| Crystal | Space group | Case | Method | Remark | Computed VBM–CBM gap [eV] | lab value |
|---|---|---|---|---|---|---|
| tetragonal SnCdSTe | I-4m2 | - | HSE03 | - | 0.0 | - |
| cubic Cu₄AuU | F-43m | +2.4% uniaxial deformation along [001] | HSE06 | not the ground state | 0.0 | unstrained Cu4AuU (AuBe5 type, F-43m): band gap 0 eV (a metal, no gap) |
| CuIn3Sb2Se2 | P-4m2 | - | HSE06 | - | 0.2 | - |
| rhombohedral Ni₂AgIO₆ | R3 | (0001) biaxial strain, ε = -1% | GAM | not the ground state | 0.0 | - |